First-principles data

We ran LDA on In3Ga3AlBN8 (space group Cm) (remark: doubtful: it includes the strain energy of another functional's geometry) and found that its energy of mixing from In3Ga3Al2N8 and In3Ga3B2N8 in the Cm structure is 35.19 meV/atom.